trigonal PbSnSSe (P3m1, #156)
functional: rev-vdW-DF2
average volume per atom: 33.6 Å3/atom